Simulation summary

Compound, Case, Functional, Remark, "ΔS_r(T = 298 K, P = 1 bar) [J/(mol K)]", Change in zero-point energy on reaction [kJ mol⁻¹]
the gas-phase reaction RuCp2 + Si(NH2)4 → Ru(NH2)Cp + Si(NH2)3(cyclo[CHCHCHCHCH]), second reactant: a molecular model of an amino group; surface modeled: silicon nitride, ωB97X-D3(BJ), -, 75.6, -9.4
the gas-phase ligand exchange TaF5 + SiH(CH3)3 → TaHF4 + SiF(CH3)3, -, ωB97X-D3(BJ), -, 11.1, -0.7
the gas-phase abstraction ZrF4 + CH3 → ZrF3 + CH3F, -, ωB97X-D3(BJ), -, 18.3, 18.2
gas-phase reaction Hf(CH3O)(MeCp)2(CH3) + HOSiH2OSiH2OH → Hf(OSiH2OSiH2OH)(CH3O)(MeCp)2 + CH4, second reactant: a molecular model of a pair of neighbouring silanols; surface modeled: silica, ωB97X-D3(BJ), -, -72.5, 3.5
exchange reaction NbF5(g) + SiCl4(g) → NbClF4(g) + SiCl3F(g), -, ωB97X-D3(BJ), -, 19.2, 1.0
silyl-transfer reaction Al(C2H5)3 + SiH4 → Al(C2H5)2(SiH3) + C2H6 in the gas phase, -, ωB97X-D3(BJ), -, 21.8, 9.2
the gas-phase reaction CH3C(O)OH + cyclo[NHSiH2NHSiH2] → CH3C(O)OSiH2NHSiH2NH2, second reactant: a molecular model of a silazane ring of two Si; surface modeled: silicon nitride, ωB97X-D3(BJ), a structure keeps a stray imaginary mode, -147.7, 5.9
gas-phase reaction Hf(CH3)2Cp2 + cyclo[NHSiH2NHSiH2] → Hf(cyclo[NSiH2NHSiH2])(CH3)2Cp + CpH, second reactant: a molecular model of a silazane ring of two Si; surface modeled: silicon nitride, ωB97X-D3(BJ), a structure keeps a stray imaginary mode, 43.2, -9.6
gas-phase H2O activation by RhCl(PF3) through oxidative addition to yield RhH(OH)Cl(PF3), -, ωB97X-D3(BJ), "a species has a lower, rearranged form", -152.1, 3.4
silyl-transfer reaction TiF4 + Si2H6 → Ti(SiH3)F3 + SiH3F in the gas phase, -, ωB97X-D3(BJ), -, 21.7, 0.4
gas-phase reaction Hf(CH3O)3Cp + cyclo[NHSiH2NHSiH2] → Hf(cyclo[NSiH2NHSiH2])(CH3O)3 + CpH, second reactant: a molecular model of a silazane ring of two Si; surface modeled: silicon nitride, ωB97X-D3(BJ), a structure keeps a stray imaginary mode, 28.1, -3.7
gas-phase reaction Al(CH3)3 + Si(O)(OSiH3)2 → Al(OSi(CH3)(OSiH3)2)(CH3)2, "second reactant: a molecular model of a silanone, which is an Si=O; surface modeled: silica", ωB97X-D3(BJ), "the new group bends back onto the metal, which a surface may not allow", -192.4, 13.6
oxidative addition reaction [Rh(cod)(acac)] + Si2H6 → [Rh(SiH3)2(cod)(acac)] in the gas phase, "acac: acetylacetonate, cod: 1,5-cyclooctadiene", ωB97X-D3(BJ), -, -169.9, 9.6
gas-phase reaction SiCl(CH3)3 + SiH(OSiH3)3 → SiH(CH3)3 + SiCl(OSiH3)3, second reactant: a molecular model of a hydride; surface modeled: silica, ωB97X-D3(BJ), -, 20.0, -2.4
gas-phase abstraction reaction of H atoms with TaF5 to give TaF4 and HF, -, ωB97X-D3(BJ), -, 49.7, 16.6
gas-phase reaction Ru(cyclo[CHCHCHCHN])(EtCp) + Si(OH)(NH2)3 → Ru(cyclo[CHCHCHCHN])(OSi(NH2)3) + EtCpH, second reactant: a molecular model of a silanol on nitride; surface modeled: silicon nitride; EtCpH: 1-ethylcyclopentadiene, ωB97X-D3(BJ), "the new group bends back onto the metal, which a surface may not allow", 10.0, -1.9
gas-phase HI activation by PtCl2(CO)2 through oxidative addition to yield PtHCl2I(CO)2, -, ωB97X-D3(BJ), -, -137.2, 9.0
the gas-phase ligand exchange HfF4 + AlH3 → HfHF3 + AlH2F, -, ωB97X-D3(BJ), -, 24.2, 2.7
silyl-transfer reaction MoO2Cl2 + SiH4 → MoO2(SiH3)Cl + HCl in the gas phase, -, ωB97X-D3(BJ), "a species has a lower, rearranged form", 19.2, -3.7
gas-phase reaction HfCl4 + Si(NH2)4 → Hf(NHSi(NH2)3)Cl3 + HCl, second reactant: a molecular model of an amino group; surface modeled: silicon nitride, ωB97X-D3(BJ), "the pair has a much lower bound form, so the molecule may stay on the site instead; the new group bends back onto the metal, which a surface may not allow", -12.1, -8.6
the gas-phase ligand exchange Cu(Me-amd) + BH3 → CuH + BH2N(C(CH3)(NCH3))(CH3), "Me-amd: N,N'-dimethylacetamidinate", ωB97X-D3(BJ), -, -0.1, 4.1
the gas-phase protolysis MoO2F2 + CH3OH → MoO2(CH3O)F + HF, -, ωB97X-D3(BJ), -, -5.6, -6.2
exchange reaction TiI4(g) + Al(C2H5)3(g) → Ti(C2H5)I3(g) + Al(C2H5)2I(g), -, ωB97X-D3(BJ), -, 27.9, -0.3
gas-phase conversion of SiF4 to SiF3OCH3 via protonolysis by CH3OH with release of HF, -, ωB97X-D3(BJ), -, 2.7, -5.6